Calculated properties

C1 Cl1 O2 Pb1 (C2/m), (110) surface, 8.3 Å film by PET-MAD-S 1.6 (machine-learned potential) -> surface formation energy 0.24 J/m^2